{"formula": "strained AlIn3AsSb3 with ε = −1%", "xc": "VASP (HSE06, coarse mesh)", "log10 of the phononless electron Auger coefficient [cm⁶/s]": -29.40, "log10 of the direct hole-hole-electron Auger recombination coefficient [cm⁶/s]": -29.14, "energy of the lowest X or L valley above the Γ valley [eV]": 0.0415}
{"formula": "strained Ga2In2As3Sb with ε = −2%", "xc": "golden rule with model ε(q) on k·p from HSE with spin-orbit coupling, exact exchange interpolated by composition", "log10 of the phononless electron Auger coefficient [cm⁶/s]": -27.27, "log10 of the direct hole-hole-electron Auger recombination coefficient [cm⁶/s]": -26.64}
{"formula": "strained InSb with ε = +0.5%", "xc": "golden rule with model ε(q) on k·p from HSE with spin-orbit coupling, exact exchange interpolated by composition", "log10 of the phononless electron Auger coefficient [cm⁶/s]": -25.41}
{"formula": "strained Ga2AsSb with ε = +0.5%", "xc": "golden rule with model ε(q) on k·p from HSE with spin-orbit coupling, exact exchange interpolated by composition", "log10 of the phononless electron Auger coefficient [cm⁶/s]": -30.50, "log10 of the direct hole-hole-electron Auger recombination coefficient [cm⁶/s]": -28.16}
{"formula": "GaIn3As3Sb at −1.2% strain", "xc": "VASP (HSE06, coarse mesh)", "log10 of the phononless electron Auger coefficient [cm⁶/s]": -26.28, "log10 of the direct hole-hole-electron Auger recombination coefficient [cm⁶/s]": -26.19, "energy of the lowest X or L valley above the Γ valley [eV]": 0.512}
{"formula": "strained Ga4As3Sb with ε = +1.7%", "xc": "VASP (HSE06, coarse mesh)", "log10 of the phononless electron Auger coefficient [cm⁶/s]": -30.17, "log10 of the direct hole-hole-electron Auger recombination coefficient [cm⁶/s]": -27.35, "energy of the lowest X or L valley above the Γ valley [eV]": 0.440}
{"formula": "strained GaSb with ε = +1.25%", "xc": "golden rule with model ε(q) on k·p from HSE with spin-orbit coupling, exact exchange interpolated by composition", "log10 of the phononless electron Auger coefficient [cm⁶/s]": -29.21, "log10 of the direct hole-hole-electron Auger recombination coefficient [cm⁶/s]": -29.13}
{"formula": "strained In4AsP3 with ε = +1.75%", "xc": "golden rule with model ε(q) on k·p from HSE with spin-orbit coupling, exact exchange interpolated by composition", "log10 of the phononless electron Auger coefficient [cm⁶/s]": -29.70}
{"formula": "strained AlIn3Sb4 with ε = +0.8%", "xc": "VASP (HSE06, coarse mesh)", "log10 of the phononless electron Auger coefficient [cm⁶/s]": -29.03, "log10 of the direct hole-hole-electron Auger recombination coefficient [cm⁶/s]": -29.44, "energy of the lowest X or L valley above the Γ valley [eV]": 0.400}
{"formula": "strained InAs with ε = −1%", "xc": "VASP (HSE06, coarse mesh)", "log10 of the phononless electron Auger coefficient [cm⁶/s]": -27.36, "energy of the lowest X or L valley above the Γ valley [eV]": 1.12}
{"formula": "strained In2PSb with ε = +0.6%", "xc": "VASP (mBJ)", "log10 of the phononless electron Auger coefficient [cm⁶/s]": -27.31, "log10 of the direct hole-hole-electron Auger recombination coefficient [cm⁶/s]": -27.05, "energy of the lowest X or L valley above the Γ valley [eV]": 0.529}
{"formula": "Ga3InSb4 at −1.2% strain", "xc": "golden rule with model ε(q) on k·p from HSE with spin-orbit coupling, exact exchange interpolated by composition", "log10 of the phononless electron Auger coefficient [cm⁶/s]": -28.65, "log10 of the direct hole-hole-electron Auger recombination coefficient [cm⁶/s]": -27.40}